DFT results

* bare α-quartz SiO2(0001) reconstructed into surface Si–O–Si bridges, etch step (*O)3SiF + HF(g) + H2O(g) → (*O)2SiF2 + *OH + H2O(g) (HF breaking the Si-O back bond, with H2O as the proton's relay; once the site has reacted with 1 HF), 1.44 nm² cell: HSE06-D3(BJ)//r2SCAN+rVV10 (remark: not checked against measurements) co-adsorption energy of both molecules before reaction (negative if bound) -0.80 eV, reaction energy (from the separated reactants to the separated products) 0.27 eV, reaction energy (from the separated reactants to the separated products, at the best site found) -0.30 eV, reaction energy (from the separated reactants to the adsorbed products, before desorption) -0.21 eV
* ZrSiO4 (I41/amd), La on Zr's site next to a vacancy of O, charge -1: DFT-r2SCAN (remark: such values missed their lab check, which had only other elements) initial-state Zr 3d binding-energy shift from the perfect crystal (one atom 2.9 Å from the defect's centre) -0.43 eV